Computed values

At the r2SCAN+rVV10, against HSE06's band edges level, a Beᵢ center in orthorhombic HoSeBr in Pmmn, No. 59 (remark: 4f levels left out) shows a defect's donor level, below the conduction-band bottom of 0.23 eV and a defect's deepest level, from the nearer band edge of 0.35 eV. According to r2SCAN, against HSE06's band edges, a Ga_Ti center in tetragonal Ba₇SrTi₈O₂₄ in I4mm, No. 107 has a defect's donor level, below the conduction-band bottom of 3.17 eV, a defect's acceptor level, above the valence-band top of 0.35 eV and a defect's deepest level, from the nearer band edge of 0.35 eV. According to r2SCAN, against HSE06's band edges, Mn on Pt's site in Zr3Pt3Sb4 in I-43d has a defect's donor level, below the conduction-band bottom of 0.79 eV, a defect's acceptor level, above the valence-band top of 0.39 eV, a peak of the defect's emission of 0.61 eV and a defect's classical barrier to capture of 0.95 eV. At the r2SCAN, against HSE06's band edges level, an Au_Ti center in orthorhombic TiGeO₄ in Cmmm, No. 65 shows a defect's donor level, below the conduction-band bottom of 1.15 eV, a defect's acceptor level, above the valence-band top of 2.05 eV and a defect's deepest level, from the nearer band edge of 1.15 eV. According to r2SCAN+rVV10, against HSE06's band edges, a Cuᵢ center in monoclinic MgZn₂Te₃ in Cc, No. 9 has a defect's donor level, below the conduction-band bottom of 0.62 eV, a defect's acceptor level, above the valence-band top of 1.96 eV and a defect's deepest level, from the nearer band edge of 0.62 eV. According to r2SCAN, against HSE06's band edges, a Cu_Ca center in rankinite (tricalcium disilicate) has a defect's donor level, below the conduction-band bottom of 5.39 eV, a defect's acceptor level, above the valence-band top of 3.25 eV and a defect's deepest level, from the nearer band edge of 2.92 eV. At the r2SCAN, against HSE06's band edges level, a Liᵢ center in orthorhombic zinc metasilicate (ZnSiO₃) in Ibam, No. 72 (remark: relaxed again into space group Pbca, with a volume 21% smaller than its try's) shows a defect's donor level, below the conduction-band bottom of 0.35 eV and a defect's deepest level, from the nearer band edge of 0.35 eV. According to a hydrogen-like model (on r2SCAN+rVV10's band mass), interstitial Al in MgCd3Te4 in P-43m (remark: a hydrogen-like estimate) has a defect's donor level, below the conduction-band bottom of 0.02 eV. At the r2SCAN+rVV10, against HSE06's band edges level, an As_Te center in rhombohedral In₇Te₁₀ in R32, No. 155 shows a defect's donor level, below the conduction-band bottom of 0.69 eV, a defect's acceptor level, above the valence-band top of 1.03 eV and a defect's deepest level, from the nearer band edge of 0.69 eV. According to r2SCAN+rVV10, against HSE06's band edges, a Coᵢ center in monoclinic SbAs₃Te₆ in P2₁/m, No. 11 has a defect's donor level, below the conduction-band bottom of 0.10 eV, a defect's acceptor level, above the valence-band top of 0.56 eV and a defect's deepest level, from the nearer band edge of 0.12 eV. According to a hydrogen-like model (on r2SCAN's band mass), an In_Cd center in tetragonal CdIn₂GeN₄ in I4̄2m, No. 121 (remark: a hydrogen-like estimate) has a defect's donor level, below the conduction-band bottom of 0.01 eV and a defect's deepest level, from the nearer band edge of 0.01 eV. At the r2SCAN, against HSE06's band edges level, interstitial C in Mg3BN3 in P4/mmm shows a defect's donor level, below the conduction-band bottom of 0.17 eV and a defect's deepest level, from the nearer band edge of 0.17 eV. According to r2SCAN, against HSE06's band edges, a Nᵢ center in monoclinic Ba₂Y₂O₅ in C2/m, No. 12 has a defect's donor level, below the conduction-band bottom of 2.59 eV, a defect's acceptor level, above the valence-band top of 2.15 eV and a defect's deepest level, from the nearer band edge of 2.15 eV. According to r2SCAN, against HSE06's band edges, a Brᵢ center in monoclinic Cu₂Al₂TeS₃ in C2, No. 5 has a defect's donor level, below the conduction-band bottom of 1.70 eV, a defect's acceptor level, above the valence-band top of 0.68 eV and a defect's deepest level, from the nearer band edge of 0.68 eV. At the r2SCAN+rVV10, against HSE06's band edges level, a Li_Cd center in monoclinic HgCd₂S₃ in Cc, No. 9 shows a defect's donor level, below the conduction-band bottom of 1.19 eV, a defect's acceptor level, above the valence-band top of 0.33 eV and a defect's deepest level, from the nearer band edge of 0.33 eV. According to r2SCAN, against HSE06's band edges, an Agᵢ center in hexagonal BaSn₃O₄ in P6̄2c, No. 190 has a defect's donor level, below the conduction-band bottom of 0.79 eV, a defect's acceptor level, above the valence-band top of 2.10 eV and a defect's deepest level, from the nearer band edge of 0.79 eV. According to r2SCAN, against HSE06's band edges, an As_Sn center in tetragonal Be₂SnSiAs₄ in I4̄, No. 82 has a defect's donor level, below the conduction-band bottom of 0.57 eV, a defect's deepest level, from the nearer band edge of 0.57 eV, a peak of the defect's emission of 0.63 eV and a defect's classical barrier to capture of 0.90 eV. At the r2SCAN, against HSE06's band edges level, a Bi_Se center in monoclinic Bi₃(Se₂O₅)(SeO₃)₃F in P2₁, No. 4 shows a defect's donor level, below the conduction-band bottom of 3.77 eV, a defect's acceptor level, above the valence-band top of 1.37 eV and a defect's deepest level, from the nearer band edge of 1.37 eV. According to r2SCAN, against HSE06's band edges, a Clᵢ center in anatase titanium dioxide in I4₁/amd, No. 141 has a defect's donor level, below the conduction-band bottom of 1.42 eV, a defect's acceptor level, above the valence-band top of 2.21 eV and a defect's deepest level, from the nearer band edge of 1.70 eV. According to r2SCAN, against HSE06's band edges, a Brᵢ center in tetragonal CdZnGe₂P₄ in I4̄, No. 82 has a defect's donor level, below the conduction-band bottom of 0.51 eV and a defect's deepest level, from the nearer band edge of 0.51 eV. At the r2SCAN, against HSE06's band edges level, Mn on Nb's site in SnNbO4 in Cm shows a defect's donor level, below the conduction-band bottom of 0.84 eV, a defect's acceptor level, above the valence-band top of 1.24 eV and a defect's deepest level, from the nearer band edge of 0.84 eV. At the a hydrogen-like model (on r2SCAN's band mass) level, Cl on S's site in Bi2O2S in Pnnm (remark: a hydrogen-like estimate) shows a defect's donor level, below the conduction-band bottom of 0.00 eV and a defect's deepest level, from the nearer band edge of 0.00 eV. According to a hydrogen-like model (on r2SCAN's band mass), Hf on Y's site in YSc5N6 in C2/m (remark: a hydrogen-like estimate) has a defect's donor level, below the conduction-band bottom of 0.00 eV and a defect's deepest level, from the nearer band edge of 0.00 eV. At the a hydrogen-like model (on r2SCAN+rVV10's band mass) level, a Cuᵢ center in monoclinic Ag₂CdSiTe₂Se₂ in C2, No. 5 (remark: a hydrogen-like estimate) shows a defect's donor level, below the conduction-band bottom of 0.01 eV and a defect's deepest level, from the nearer band edge of 0.01 eV.